* NaCl-type GaN, Zr dopant on a Ga site, site fraction 1/27: DFT-r2SCAN unit-cell parameter a 4.249 Å, ⟨d⟩ from the doped site to its 6 NNs 2.182 Å, ΔV_atom/V_atom 2.298 %
* Cd3Hg2ZnS6 (P3m1): DFT-r2SCAN unit-cell parameter a 4.105 Å, unit-cell parameter c 20.24 Å